Simulation summary

DFT (r2SCAN) gives bulk SnO2 (P42/mnm) in which V substitutes for 4.17 mol% of the Sn (dopant density 1.1×10²¹ cm⁻³) (non-SOC calculation, ordered array of neutral impurities, host at its undoped r2SCAN lattice constants) (remark: not checked against measurements) a mean energy of the lowest V d resonance in the minority spin channel of the conduction band relative to the VBM of 3.01 eV, a low-energy edge of the first minority-spin vanadium d level in the conduction band, referenced to the valence band top of 2.89 eV, a top of the lowest minority-spin V d level in the conduction band above the valence band edge of 3.17 eV, an occupation of the lowest minority-spin V d level in the conduction band of 0.0 % and a localization on V of the lowest minority-spin V d level in the CB of 82 %.